HISS predicts that monoclinic Ag2In2Se3Te [C2] has a computed bandgap of 1.27 eV.
GGA-PBEsol gives monoclinic Na2Li3InO4 [C2] a me* of 0.42 m₀.
DD-RSH-CAM gives ZrTeHCl [R3m] a computed bandgap of 2.35 eV.
DFT-LDA gives tetragonal Cu2GaAlSe4 [I-4] a volume per atom of 20.9 Å³/atom.
HISS predicts that tetragonal TiV2N [P4/nmm] has a density of electronic states g(E) within roughly 0.2 eV on either side of the Fermi level of 0.502 states/eV per atom.
DFT-LDA predicts that TiRu2Ge [Fm-3m] has a density of electronic states g(E) within roughly 0.2 eV on either side of the Fermi level of 0.050 states/eV per atom.
rSCAN gives tetragonal Al2BAs3 [I-4m2] (external pressure of 8 GPa) a computed bandgap of 0.98 eV.
HSE predicts that BaAuSb [I41md] has a computed bandgap of 0.00 eV.